An O atom (bonded to 1 In, 2 Ga and 1 Zn; 3.18 Å from the defect) at interstitial H (charge +1; as a hydroxyl; nearest metals In at 2.3 Å, Ga at 2.4 Å, In at 2.5 Å, Ga at 2.6 Å and Ga at 2.9 Å) in amorphous InGaZnO4 (a-InGaZnO4) was studied in r2SCAN meta-GGA (remark: not checked against measurements; a learned potential made the glass; without the cell's charged background, about 0.2 eV higher per unit of positive charge; with the core hole its sign may differ), where its initial-state O 1s core-level binding energy shift relative to the O average in the defect-free film equals -0.07 eV and its initial-state contribution to the O 1s binding energy shift, referenced to the same atom with no defect present equals -0.01 eV.